Calculated properties

amorphous InGaZnO4, O atom (of a hydroxyl; neighbours Ga at 1.92 Å (which has 4 O), Zn at 2.16 Å (5 O); H at 0.975 Å; 0.97 Å from the defect) at interstitial H (charge +1; as a hydroxyl; nearest metals Ga at 2.3 Å, Zn at 2.4 Å, Zn at 2.6 Å, In at 2.8 Å and In at 2.8 Å), 1 eV broadening, energy scale calibrated to ZnO's measured peak | LAK with a full core hole on r²SCAN geometries (remark: such values missed their lab check; a learned potential made the glass; includes a lasting rearrangement of the glass) | O K-edge absorption onset at a cross section of 0.25 Mb 533.48 eV | center of gravity of the O K-edge absorption from 528 to 548 eV 539.21 eV | location of the 1st of 2 maxima in the O K-edge absorption cross-section 536.8 eV | position of the 2nd of 2 oxygen K-edge absorption peaks 542.7 eV